Calculated properties

compound	system	functional	remark	result
CH3CH2OH* → CH2CH2OH* + H* on Ru(0001) precovered with 9.8 CO/nm²	1.02 nm² cell	harmonic transition-state theory on RPBE//rev-vdW-DF2	-	log10 of the site-normalized backward rate constant in s⁻¹ at unit coverages, 300 °C 4.9
reaction Mo(PhMe)2* → Mo(PhMe)* + PhMe* on Mo(110)	-	harmonic transition-state theory on optB88-vdW//rev-vdW-DF2	the same calculation in rev-vdW-DF2 missed its lab check on barriers; an adsorbate's ring lies on the surface, and has nearly left its metal; the path may rise further; only an estimate, as no saddle converged	log10 of the site-normalized backward rate constant in s⁻¹ at unit coverages, 300 °C -25.7
the reaction Ir(C2H4)(Cp)* → Ir(C2H4)* + (Cp)* on Ir(100)	-	harmonic transition-state theory on r²SCAN+rVV10//rev-vdW-DF2	the same calculation in rev-vdW-DF2 missed its lab check on barriers	log10 of the site-normalized backward rate constant in s⁻¹ at unit coverages, 300 °C -0.5
elementary step Al(CH3CH(CH2)CH3)(Cp)* → Al(CH3CH(CH2)CH3)* + (Cp)* on the mixed Al/Ru termination of RuAl(110)	-	harmonic transition-state theory on RPBE//rev-vdW-DF2	-	log10 of the site-normalized backward rate constant in s⁻¹ at unit coverages, 300 °C 6.9
reaction O2* → 2 O* on Al-terminated D023-ZrAl3(110)	-	harmonic transition-state theory on RPBE//rev-vdW-DF2	it probably has a faster way to split; no saddle, as the path falls straight to the products; a reactant or product has no intact minimum	log10 of the site-normalized backward rate constant in s⁻¹ at unit coverages, 300 °C -29.9
Al(CH3)3Cl* + Cu* → Al(CH3)2Cl* + Cu(CH3)* on θ-CuAl2(101) with mixed Al/Cu termination	-	harmonic transition-state theory on r²SCAN+rVV10//rev-vdW-DF2	the same calculation in rev-vdW-DF2 missed its lab check on barriers; the barrier may be too low, as DFT didn't follow the whole path	log10 of the site-normalized backward rate constant in s⁻¹ at unit coverages, 300 °C 3.1
dissociation of SiF4* into SiF3* and F* on the Si-terminated Mo3Si(110) surface precovered with 14.8 Si atoms/nm²	1.35 nm² cell	harmonic transition-state theory on rev-vdW-DF2	this method missed its lab check on clean surfaces' barriers; the surface itself rearranges; the layer rearranges into a higher form than its reference, and a lower one may exist; an adsorbed state may be short-lived; the layer has a lower arrangement that the search missed	log10 of the site-normalized backward rate constant in s⁻¹ at unit coverages, 300 °C -1.1
Si3H8* → SiH3SiHSiH3* + H* on Ni/Si-terminated NiSi(111) with 0.6 iPr-dad per nm²	1.54 nm² cell, iPr-dad: 1,4-diisopropyl-1,4-diazabutadiene	harmonic transition-state theory on r²SCAN+rVV10//rev-vdW-DF2	the same calculation in rev-vdW-DF2 missed its lab check on clean surfaces' barriers; getting through the layer probably has a higher barrier; no saddle, as the path falls straight to the products	log10 of the site-normalized backward rate constant in s⁻¹ at unit coverages, 300 °C 0.2; log10(reaction probability per collision from the gas) at 300 °C, site blocking by the layer ignored 0.0
CH3CH2I* → CH2CH2I* + H* on Rh(111) precovered with 3.0 CH2CHCH2/nm²	1.01 nm² cell	harmonic transition-state theory on optB88-vdW//rev-vdW-DF2	the same calculation in rev-vdW-DF2 missed its lab check on clean surfaces' barriers; the layer rearranges into a higher form than its reference, and a lower one may exist; an adsorbed state may be short-lived	log10 of the site-normalized backward rate constant in s⁻¹ at unit coverages, 300 °C 6.9
WO2Cl2* + Si(CH3)3* → WO2Cl* + SiCl(CH3)3* on W(110)	-	harmonic transition-state theory on RPBE//rev-vdW-DF2	an earlier saddle may be higher	log10 of the site-normalized backward rate constant in s⁻¹ at unit coverages, 300 °C 1.1
reaction SiH2I2* → SiHI2* + H* on Si-terminated tetragonal MoSi2(112) precovered with 3.6 (Cp) per nm²	1.65 nm² cell	harmonic transition-state theory on RPBE//rev-vdW-DF2	the layer rearranges into a higher form than its reference, and a lower one may exist; the search may have missed a lower arrangement of the layer; the barrier may be too low, as DFT didn't follow the whole path	log10 of the site-normalized backward rate constant in s⁻¹ at unit coverages, 300 °C 5.1; log10(reaction probability per collision from the gas) at 300 °C, site blocking by the layer ignored -24.4
reaction Ru(chd)(CO)3* → Ru(cyclo[CH2CHCHCHCHCH])(CO)3* + H* on Ru/Si-terminated CsCl-type RuSi(110)	chd: 1,3-cyclohexadiene	harmonic transition-state theory on r²SCAN+rVV10//rev-vdW-DF2	the same calculation in rev-vdW-DF2 missed its lab check on barriers; an adsorbate's ring lies on the surface, and has nearly left its metal; the barrier may be too low, as DFT didn't follow the whole path; the barrier may be far too high, as the path may not begin at the reactant's lowest pose	log10 of the site-normalized backward rate constant in s⁻¹ at unit coverages, 300 °C -4.3
WCl(ad) → W(ad) + Cl(ad) on the Si-terminated tetragonal WSi2(112) slab pre-dosed with 12.1 Si per nm²	1.24 nm² cell	harmonic transition-state theory on rev-vdW-DF2	this method missed its lab check on clean surfaces' barriers; the surface itself rearranges; the layer rearranges into a higher form than its reference, and a lower one may exist	log10 of the site-normalized backward rate constant in s⁻¹ at unit coverages, 300 °C 6.6